formula; system; theory; remark; result
amorphous indium gallium oxide with an atomic In:Ga ratio of 2:1; "In atom (bonded to 5 O; to 6 O without the defect; 2.52 Å from the defect) at an O vacancy (charge +2; the missing O was bonded to 2 In and 1 Ga; nearest metals Ga at 2.0 Å, In at 2.0 Å, In at 2.5 Å, In at 3.4 Å and In at 3.4 Å)"; LAK on r2SCAN geometries; "such values missed their lab check, which had only other elements; a learned potential made the glass"; nuclear quadrupole interaction constant C_Q(¹¹⁵In) 281 MHz
amorphous indium gallium oxide with an atomic In:Ga ratio of 1:2; "In atom (bonded to 5 O; 2.55 Å from the defect) at an O vacancy holding one H (charge +1; as H on metal; the missing O was bonded to 3 Ga; nearest metals Ga at 1.6 Å, Ga at 2.8 Å, Ga at 2.9 Å, In at 3.1 Å and Ga at 3.5 Å)"; DFT (r2SCAN); "such values missed their lab check, which had only other elements; a learned potential made the glass"; "nuclear quadrupole interaction constant C_Q(¹¹⁵In) 334 MHz; electric field gradient asymmetry parameter 0.43"
amorphous indium zinc oxide with an atomic In:Zn ratio of 2:1; "In atom (bonded to 5 O and 1 H; to 6 O without the defect; 1.91 Å from the defect) at an O vacancy holding one H (charge -1; as H on metal; the missing O was bonded to 3 In; nearest metals In at 1.8 Å, In at 2.0 Å, In at 3.0 Å, In at 3.5 Å and Zn at 3.5 Å)"; LAK on r2SCAN geometries; "such values missed their lab check, which had only other elements; a learned potential made the glass; it may ionize in a larger cell; metals trap two of the electrons, and in HSE06 such forms are almost never as stable as charge +1; includes a lasting rearrangement of the glass"; nuclear quadrupole interaction constant C_Q(¹¹⁵In) -142 MHz